Calculated properties

ScAg₅ [P4/mmm, tetragonal] was studied in PBEsol+SOC, where its density of states within about 0.2 eV of the Fermi level equals 0.427 states/eV per atom.

Fe₉AlZn₂ [P3̄m1, trigonal] was studied in PBEsol+SOC, where its density of states within about 0.4 eV of the Fermi level equals 0.860 states/eV per atom, its largest spin moment on one atom equals 2.421 μB and its largest orbital moment on one atom, in size equals 0.059 μB.

Within LDA, AgSn [I4₁/amd, tetragonal] is found to have a density of states within about 0.2 eV of the Fermi level of 0.363 states/eV per atom and a mean Fermi velocity of 10.24 10⁵ m/s.

Within r²SCAN, Ti₃VCN [Imm2, orthorhombic] is found to have a phonon-limited resistivity at 300 K of 58.4 μΩ cm.